Within r²SCAN, NiPtSi2 in P21/m is found to have a mean atomic volume of 14 Å3/atom. Within r²SCAN, Ba₆Zn₄N₃ in #147 (spin polarization neglected) is found to have a mean atomic volume of 28 Å3/atom. Within r²SCAN+U, Be4Al5V3O16 in P21/m is found to have a mean atomic volume of 9 Å3/atom. Within r²SCAN, LaNbO in #2 is found to have a mean atomic volume of 18 Å3/atom.